First-principles data

band alignment (HSE06, as a correction to r2SCAN+U+rVV10) gives the (0001) facet of MgNi4O8 [R-3m, No. 166] (remark: about 1.9 eV more on a face of like energy; a learned potential puts a cut that couldn't be used 0.11 J/m² lower) a HSE06 valence band offset Ev(Si) − Ev(material) for the most stable surface of -0.23 eV.